r2SCAN+U gives ilmenite-type ZnTiO3 (R-3) an atomic volume of 10.3 A^3/atom.